Calculated properties

| formula | system | method | remark | core-level O 1s binding energy (from the vacuum level of the adsorbate-free surface, calibrated to one measured line) [eV] | core-level O 1s binding-energy shift (relative to the substrate's own line) [eV] |
|---|---|---|---|---|---|
| α-cristobalite SiO2(101) with 4.9 single silanols per nm² | surface O atom (bonded to Si, and to Hf of the adsorbate; 0.3 Å below the adsorbate-free surface's top heavy atom) beside the adsorbed product of the step O-Hf(NEtMe)3* + N2H4 → O-Hf(NEtMe)2(NHNH2)* + HNEtMe (earlier: Hf(NEtMe)4 binds at O-H and loses NEtMe as HNEtMe), coverage 0.61 per nm² | PBEsol ΔSCF on r2SCAN+rVV10 geometries | its lab check passed, but had no case like this; the product may have lower forms | 536.56 | -1.38 |
| hydroxylated monoclinic HfO2(-111), with 2.3 terminal OH and 2.3 bridging OH per nm² | O atom (in HMoO3; bonded to H and Mo) of the adsorbed product of the step O-MoO2Cl* + H2O → O-MoO2(OH)* + HCl (earlier: MoO2Cl2 binds at O-H and loses Cl as HCl), coverage 0.76 per nm² | PBEsol ΔSCF on r2SCAN+rVV10 geometries | its lab check passed, but had no case like this; the product may have lower forms | 537.47 | 2.12 |